[HSE] Sr2CuO2ClBr (No. 107), (100) face, 9.8 Å thick (remark: doubtful: it includes the strain energy of another functional's geometry): surface energy = 0.87 J/m²